Computed values

Crystal	System	Method	Remark	Net s spin on the atom (in its PAW sphere) [electrons]	Net p spin on the atom (in its PAW sphere) [electrons]	Net d spin on the atom (in its PAW sphere) [electrons]
low-density a-InGaZnO4 model with ρ = 4.75 g·cm⁻³	Zn atom (neighbours O at 1.89, 1.95, 1.99 and 2.10 Å; nearest metal In at 2.98 Å; 3.66 Å from the defect) at an O vacancy holding two H (charge +1; as two H on metals; the missing O was bonded to 2 In and 1 Ga; nearest metals Ga at 1.7 Å, In at 2.0 Å, In at 2.4 Å, Ga at 3.3 Å and Zn at 3.9 Å)	HSE06 on r2SCAN geometries	a learned potential made the glass; the structure isn't a minimum in HSE06; this form is never the stable one in HSE06	0.000	0.002	0.003